- activated complex in the gas-phase protolytic reaction between Pt(NH2)2F4 and NH3 that yields Pt(NH2)3F3 and HF, singlet path: ωB97X-D3(BJ) Pt···F separation in the bond undergoing cleavage 2.33 Å, Mayer bond index of the breaking Pt···F bond 0.33, H···N separation in the bond undergoing cleavage 1.15 Å, Mayer bond index of the breaking H···N bond 0.66, interatomic distance R(Pt-N) of the incipient bond 2.02 Å, MBO(Pt···N) for the bond being formed 0.78